DFT results

We ran r²SCAN+SOC on ZnTlAlSeTe3 (P1) and found that its average volume per atom is 31 Å³ per atom.

We ran PET-OMat-S (machine-learned potential) on SrPb5S6 (C2/m) and found that its average volume per atom is 27 Å³ per atom.